hexagonal Ru5 Si3 (P63/mcm, no. 193) / r²SCAN / interband ε2 (0.5 eV): 50 / interband ε2 (0.75 eV): 49 / interband ε2 (1 eV): 41 / interband ε2 (1.25 eV): 32 / interband ε2 (1.5 eV): 27 / interband ε2 (2 eV): 22
rhombohedral Li6 O6 Pa1 (R-3m, no. 166) / r²SCAN / interband ε2 (3 eV): 1.3 / interband ε2 (5 eV): 0.42
orthorhombic B3 N1 Ti3 (Cmcm, no. 63) / r²SCAN / interband ε2 (0.5 eV): 70 / interband ε2 (0.75 eV): 54 / interband ε2 (1 eV): 35 / interband ε2 (1.25 eV): 25 / interband ε2 (1.5 eV): 21 / interband ε2 (2 eV): 22
tetragonal Mg1 Pd4 Zn2 Zr1 (P4/mmm, no. 123) / r²SCAN / interband ε2 (3 eV): 13 / interband ε2 (5 eV): 6.6
Hf4MoPd (P4/mmm) / r²SCAN / interband ε2 (3 eV): 16 / interband ε2 (5 eV): 11
tetragonal Ba2 Ir1 Pd3 Sn4 (P-4m2, no. 115) / r²SCAN / interband ε2 (0.5 eV): 55 / interband ε2 (0.75 eV): 51 / interband ε2 (1 eV): 33 / interband ε2 (1.25 eV): 27 / interband ε2 (1.5 eV): 19 / interband ε2 (2 eV): 11
tetragonal Al1 Hf2 Ta1 (P4/mmm, no. 123) / r²SCAN / interband ε2 (0.5 eV): 50 / interband ε2 (0.75 eV): 43 / interband ε2 (1 eV): 42 / interband ε2 (1.25 eV): 34 / interband ε2 (1.5 eV): 31 / interband ε2 (2 eV): 21
tetragonal Al5 Mn2 Ta1 (I4/mmm, no. 139) / r²SCAN / interband ε2 (0.5 eV): 41 / interband ε2 (0.75 eV): 37 / interband ε2 (1 eV): 32 / interband ε2 (1.25 eV): 30 / interband ε2 (1.5 eV): 28 / interband ε2 (2 eV): 24
hexagonal Al1 Ir3 Sc2 (P63/mmc, no. 194) / r²SCAN / interband ε2 (3 eV): 19 / interband ε2 (5 eV): 7.7
AgAuZn (P63/mmc) / r²SCAN / interband ε2 (0.5 eV): 65 / interband ε2 (0.75 eV): 29 / interband ε2 (1 eV): 23 / interband ε2 (1.25 eV): 15 / interband ε2 (1.5 eV): 14 / interband ε2 (2 eV): 7.5
tetragonal Au3 Rb1 Tl4 (P4/mmm, no. 123) / r²SCAN / interband ε2 (3 eV): 10 / interband ε2 (5 eV): 3.7
cubic Cr3 N1 Rh1 (Pm-3m, no. 221) / r²SCAN / interband ε2 (3 eV): 13 / interband ε2 (5 eV): 8.1
monoclinic Rh1 Sb1 Y2 (P21/m, no. 11) / r²SCAN / interband ε2 (0.5 eV): 23 / interband ε2 (0.75 eV): 25 / interband ε2 (1 eV): 28 / interband ε2 (1.25 eV): 25 / interband ε2 (1.5 eV): 23 / interband ε2 (2 eV): 17
tetragonal ordered Ta0.2Nb0.8Ir (P4/mmm, no. 123) / r²SCAN / interband ε2 (3 eV): 27 / interband ε2 (5 eV): 14
Ca3LaRh2 (C2/m) / r²SCAN / interband ε2 (0.5 eV): 66 / interband ε2 (0.75 eV): 42 / interband ε2 (1 eV): 29 / interband ε2 (1.25 eV): 21 / interband ε2 (1.5 eV): 20 / interband ε2 (2 eV): 15
rhombohedral C1 S4 Se3 Y8 (R-3m, no. 166) / r²SCAN / interband ε2 (0.5 eV): 42 / interband ε2 (0.75 eV): 31 / interband ε2 (1 eV): 25 / interband ε2 (1.25 eV): 14 / interband ε2 (1.5 eV): 7.2 / interband ε2 (2 eV): 3.9
orthorhombic Ag6 Sc1 Zn5 (Cmmm, no. 65) / r²SCAN / interband ε2 (3 eV): 9.2 / interband ε2 (5 eV): 4.0
cubic Au1 Hf6 Sn1 (Pm-3, no. 200) / r²SCAN / interband ε2 (3 eV): 10 / interband ε2 (5 eV): 8.4
Y2CuIn8 (P4/mmm) / r²SCAN / interband ε2 (0.5 eV): 112 / interband ε2 (0.75 eV): 67 / interband ε2 (1 eV): 44 / interband ε2 (1.25 eV): 34 / interband ε2 (1.5 eV): 34 / interband ε2 (2 eV): 27
hexagonal Au1 Ge1 Pr1 (P63mc, no. 186) / r²SCAN / interband ε2 (3 eV): 10 / interband ε2 (5 eV): 12
monoclinic Ir3 Rh3 W2 (Pm, no. 6) / r²SCAN / interband ε2 (0.5 eV): 55 / interband ε2 (0.75 eV): 47 / interband ε2 (1 eV): 36 / interband ε2 (1.25 eV): 31 / interband ε2 (1.5 eV): 32 / interband ε2 (2 eV): 38
cubic Al1 Ca12 Cu6 (Im-3, no. 204) / r²SCAN / interband ε2 (0.5 eV): 110 / interband ε2 (0.75 eV): 61 / interband ε2 (1 eV): 27 / interband ε2 (1.25 eV): 15 / interband ε2 (1.5 eV): 14 / interband ε2 (2 eV): 11
monoclinic Ga3 Ir2 Y2 (C2/m, no. 12) / r²SCAN / interband ε2 (3 eV): 14 / interband ε2 (5 eV): 8.5
Zr6Ni16Si7 G-phase / r²SCAN / interband ε2 (0.5 eV): 106 / interband ε2 (0.75 eV): 56 / interband ε2 (1 eV): 35 / interband ε2 (1.25 eV): 20 / interband ε2 (1.5 eV): 19 / interband ε2 (2 eV): 26
orthorhombic Ag2 Al1 Sr1 Zn1 (Imm2, no. 44) / r²SCAN / interband ε2 (0.5 eV): 33 / interband ε2 (0.75 eV): 38 / interband ε2 (1 eV): 33 / interband ε2 (1.25 eV): 28 / interband ε2 (1.5 eV): 28 / interband ε2 (2 eV): 15
tetragonal ordered SrIr2In0.5Ga1.5 (P-4m2, no. 115) / r²SCAN / interband ε2 (3 eV): 11 / interband ε2 (5 eV): 4.4
tetragonal Ni1 Rh4 Zn5 (P4/mmm, no. 123) / r²SCAN / interband ε2 (3 eV): 11 / interband ε2 (5 eV): 5.6
cubic As4 Ca1 La3 (Pm-3m, no. 221) / r2SCAN+rVV10 / interband ε2 (0.5 eV): 16 / interband ε2 (0.75 eV): 7.1 / interband ε2 (1 eV): 6.4 / interband ε2 (1.25 eV): 7.2 / interband ε2 (1.5 eV): 7.0 / interband ε2 (2 eV): 5.2
Ca3In2Ga (P-3m1) / r²SCAN / interband ε2 (0.5 eV): 6.0 / interband ε2 (0.75 eV): 10 / interband ε2 (1 eV): 13 / interband ε2 (1.25 eV): 17 / interband ε2 (1.5 eV): 20 / interband ε2 (2 eV): 9.8
monoclinic Mo6 Ti1 V2 (C2/m, no. 12) / r²SCAN / interband ε2 (3 eV): 22 / interband ε2 (5 eV): 16
SrHfZrIr2 (I-4m2) / r²SCAN / interband ε2 (0.5 eV): 46 / interband ε2 (0.75 eV): 29 / interband ε2 (1 eV): 18 / interband ε2 (1.25 eV): 14 / interband ε2 (1.5 eV): 13 / interband ε2 (2 eV): 14
rhombohedral B2 Ba3 Pd7 (R-3m, no. 166) / r²SCAN / interband ε2 (0.5 eV): 70 / interband ε2 (0.75 eV): 35 / interband ε2 (1 eV): 21 / interband ε2 (1.25 eV): 14 / interband ε2 (1.5 eV): 14 / interband ε2 (2 eV): 15